[DFT (r2SCAN)] one F atom replacing one O atom in a-InGaZnO4 at a reduced density of 5.24 g/cm³, O site, d(O–Ga) = 1.86, 1.88 Å and d(O–Zn) = 2.04 Å in the pristine structure, E_F = E_CBM, chemical potentials from ½F2 and ½O2 (remark: a learned potential made the glass; not checked against measurements; one site in one model): defect formation energy, q = +1 = -1.07 eV
[rev-vdW-DF2] C2 adsorbed on the Ru(0001) surface (remark: this method missed its lab check): ΔE_form (ref. CH4(g) and H2(g)) = 2.94 eV
[hybrid DFT (HSE06)] a Si vacancy near the interface of SiO2 on the polar faces of 4H-SiC, 3.2 Å into the 4H-SiC from interface 1, the Si face, (0001), of 4H-SiC against SiO2, at a site bonded to 4 C, Fermi level at the VBM of 4H-SiC, against Si (remark: one site in one model; not checked against measurements): formation energy (q = -1) = 9.35 eV, formation energy (q = -2) = 11.46 eV, formation energy (q = -3) = 14.21 eV, formation energy (q = -4) = 17.46 eV
[optB88-vdW//rev-vdW-DF2] NH2(ads) on NH-precovered Ir(111) with a NH areal density of 7.8 × 10^14 cm⁻², lateral cell area: 1.03 nm² (remark: the same calculation in rev-vdW-DF2 missed its lab check on clean surfaces): ΔE_form (ref. NH3(g) and H2(g)) = 0.16 eV, change in adsorption energy relative to the clean surface (positive = weaker binding) = 0.63 eV